formula; symmetry; case; method; remark; result
Be₂AgGaSe₄; I4̄2m; -; HSE; without LO-TO splitting; highest Γ-point phonon frequency 491 cm⁻¹
Nb₂Pt; I4/mcm; at 3 GPa; HSE; -; density of states within about 0.2 eV of the Fermi energy 0.660 states/eV per atom
LaLu₃S₄F₄; Imm2; -; r²SCAN; -; "orientationally averaged effective hole mass (harmonic average) 0.564 m_e; ω_max(Γ) of the simulation cell 421.0 cm⁻¹; enthalpy of mixing ΔH_mix from the P63/mmc end members LaSF and LuSF 22.81 meV/atom"
Sr₃Fe₂O₅; Immm; at 6 GPa; HSE; doubtful; computed electronic band gap 0.96 eV